{"formula": "Tb2Ni2Sn", "sg": "P4/mbm", "xc": "HSE06 hybrid DFT", "density of states N(E) averaged over approximately E_F ± 0.2 eV [states/eV per atom]": 0.441, "spin polarization around the Fermi energy [%]": 25.16, "largest local magnetic moment (spin contribution) [Bohr magnetons]": 6.071}
{"formula": "orthorhombic lutetium scandium oxide(100)", "sg": "Pnma", "case": "thickness t = 8.4 Å", "xc": "DFT (PBEsol)", "electron affinity [eV]": 2.7}
{"formula": "D022 TaPd3", "case": "Nb-on-Ta substitution, 1 out of 9", "xc": "r²SCAN+rVV10", "substitution energy [eV]": 0.2}
{"formula": "monoclinic aluminium niobate", "sg": "C2/c", "xc": "r2SCAN meta-GGA", "mass density [g cm⁻³]": 5.383, "avg. NN distance r_NN [angstrom]": 1.847, "cell length a [angstrom]": 6.277, "lattice parameter b [angstrom]": 10.15, "length of lattice vector c [angstrom]": 4.694, "β (conventional cell) [°]": 130.6}
{"formula": "monoclinic molybdenum diarsenide(010)", "sg": "C2/m", "case": "thickness t = 4.9 Å", "xc": "HSE06 hybrid DFT", "remark": "doubtful: it includes the strain energy of another functional's geometry", "E_surf [J m⁻²]": 1.6}
{"formula": "rhombohedral copper mercury cobalt sulfide Cu3HgCo4S8", "sg": "R-3m", "xc": "BEEF-vdW", "remark": "doubtful: it includes the strain energy of another functional's geometry", "HgCoS2–CuCoS2 mixing energy (R-3m endmembers as reference) [meV atom⁻¹]": 20.06}
{"formula": "trigonal In2Al4P5Sb", "sg": "P3m1", "case": "neutral Al self-interstitial, 36-atom host supercell", "xc": "DFT-LDA", "remark": "doubtful", "M_tot per cell [Bohr magnetons]": 0.311, "largest local magnetic moment (spin contribution) [Bohr magnetons]": 0.039}
{"formula": "monoclinic indium gallium arsenide InGa6As7", "sg": "Cm", "case": "neutral vacant Ga site (site 5 of 6), 42-atom host supercell", "xc": "r²SCAN+D4", "remark": "doubtful: the moment doesn't fit the electron count, so bands are partly filled on this k-mesh", "M_tot per cell [Bohr magnetons]": 1.667, "largest local magnetic moment (spin contribution) [Bohr magnetons]": 0.229}